Compound & Space group & Case & Method & Remark & Result \\
\hline
ordered In0.5Al0.5P & P-4m2, No. 115 & (001) biaxial strain, ε = +0.8% & PET-MAD-S 1.6 (machine-learned potential) & - & strain energy per atom 0.903 meV atom⁻¹; average in-plane normal stress (+ tensile, − compressive) 0.782 GPa \\
trigonal Se & P3221, No. 154 & -4.5% strain along [1-100], no Poisson relaxation & PBE+D3(BJ) & - & strain energy per atom 7.225 meV atom⁻¹; longitudinal stress in uniaxial tension (+) or compression (−) -2.241 GPa \\
ordered Sn0.4Ge0.2Si0.4 & R3m, No. 160 & (0001) biaxial strain, ε = +2% & GFN1-xTB (tight binding) & - & strain energy per atom 7.287 meV atom⁻¹; average in-plane normal stress (+ tensile, − compressive) 2.139 GPa \\
anatase-type ZrO2 & - & (001) biaxial strain, ε = +3% & SCAN & - & strain energy per atom 21.07 meV atom⁻¹; average in-plane normal stress (+ tensile, − compressive) 7.997 GPa \\
VTa2NbS8 & Pmmm & -1% biaxial strain in the (001) plane & PET-OMat-S (machine-learned potential) & - & strain energy per atom 3.316 meV atom⁻¹; average in-plane normal stress (+ tensile, − compressive) -2.715 GPa \\
ordered Mg0.5Cd0.5Se0.75Te0.25 & Cm, No. 8 & +2.4% biaxial (001) strain at constant perpendicular cell length & PET-OMat-S (machine-learned potential) & - & strain energy per atom 9.666 meV atom⁻¹; average in-plane normal stress (+ tensile, − compressive) 2.040 GPa \\
ordered Mg0.75Cd0.25O & Pm-3m, No. 221 & -1.5% biaxial (111) strain at constant perpendicular cell length & MACE-MPA-0+D3(BJ) (machine-learned potential) & - & strain energy per atom 5.786 meV atom⁻¹; average in-plane normal stress (+ tensile, − compressive) -6.042 GPa \\
ZrTi2N3 & I4/mmm, No. 139 & (001) biaxial strain, ε = -2% & PET-MAD-S 1.6 (machine-learned potential) & - & strain energy per atom 16.63 meV atom⁻¹; average in-plane normal stress (+ tensile, − compressive) -13.32 GPa \\
ordered GaP0.2As0.8 & R3m, No. 160 & (0001) biaxial strain, ε = +0.5% & PET-OMat-S (machine-learned potential) & - & strain energy per atom 0.529 meV atom⁻¹; average in-plane normal stress (+ tensile, − compressive) 0.721 GPa \\
TaTi3Si4 & Pmmm, No. 47 & (001) biaxial strain, ε = +1.5% & PET-MAD-S 1.6 (machine-learned potential) & - & strain energy per atom 4.199 meV atom⁻¹; average in-plane normal stress (+ tensile, − compressive) 3.055 GPa \\
InGaN2 & P3m1 & +1.5% biaxial strain in the (0001) plane & GFN1-xTB (tight binding) & - & strain energy per atom 3.150 meV atom⁻¹; average in-plane normal stress (+ tensile, − compressive) 2.287 GPa \\
Nb2C & P-3m1, No. 164 & (0001) biaxial strain, ε = +1% & MACE-MPA-0 (machine-learned potential) & - & strain energy per atom 3.721 meV atom⁻¹; average in-plane normal stress (+ tensile, − compressive) 4.163 GPa \\
SnO & - & sheet, uniaxially strained in-plane by +2.4%, normal to a shortest lattice vector & PET-OMat-S (machine-learned potential) & - & strain energy per atom 0.107 meV atom⁻¹; uniaxial stress as force per unit width (positive for tension) 0.120 N/m \\
ordered Na0.5Li0.5MgF3 & Amm2, No. 38 & (100) biaxial strain, ε = +1% & PBEsol+D3 & - & strain energy per atom 0.899 meV atom⁻¹; average in-plane normal stress (+ tensile, − compressive) 1.395 GPa \\
ordered Mg0.25Zn0.75O & I-42m, No. 121 & (100) biaxial strain, ε = +1.5% & PET-OMat-S (machine-learned potential) & - & strain energy per atom 1.903 meV atom⁻¹; average in-plane normal stress (+ tensile, − compressive) 1.619 GPa \\
alpha-quartz SiO2 & P3221, No. 154 & uniaxial strain ∥ [1-100]: +3% & PET-OMAD-S (machine-learned potential) & - & strain energy per atom 2.566 meV atom⁻¹; longitudinal stress in uniaxial tension (+) or compression (−) 2.146 GPa \\
zinc-blende GaN & F-43m & +0.5% uniaxial strain along [111] & Stillinger-Weber (force field) & - & strain energy per atom 0.276 meV atom⁻¹; longitudinal stress in uniaxial tension (+) or compression (−) 1.566 GPa \\
WO3 & P4/nmm & -3% biaxial strain in the (001) plane & r²SCAN & - & strain energy per atom 35.55 meV atom⁻¹; average in-plane normal stress (+ tensile, − compressive) -12.62 GPa \\
Y4AsO4Cl & P2/m & +0.5% uniaxial strain along [010] & r²SCAN & - & strain energy per atom 0.166 meV atom⁻¹; longitudinal stress in uniaxial tension (+) or compression (−) 0.727 GPa \\
Sb2As2Se3Te3 & Pm & +1.2% uniaxial strain along [100] & PBE+D3(BJ) & - & strain energy per atom 0.385 meV atom⁻¹; longitudinal stress in uniaxial tension (+) or compression (−) 0.370 GPa \\
ordered Sc0.5In0.5N & P4/mmm, No. 123 & uniaxial strain ∥ [110]: -0.5% & LDA & - & strain energy per atom 0.267 meV atom⁻¹; longitudinal stress in uniaxial tension (+) or compression (−) -1.475 GPa \\
NiAg & R-3m, No. 166 & (11-20) biaxial strain, ε = +2% & PBEsol & doubtful: it includes the strain energy of another functional's geometry & strain energy per atom 24.57 meV atom⁻¹ \\
ordered Hf0.5Zr0.5NBr & - & sheet, uniaxially strained in-plane by +1.5%, normal to a shortest lattice vector & PET-MAD-S 1.6+D3(BJ) (machine-learned potential) & - & strain energy per atom 1.636 meV atom⁻¹; uniaxial stress as force per unit width (positive for tension) 1.851 N/m \\
MgZnO2 & C2/m & -3.6% uniaxial strain along [100] & PBEsol & - & strain energy per atom 11.08 meV atom⁻¹; longitudinal stress in uniaxial tension (+) or compression (−) -9.755 GPa \\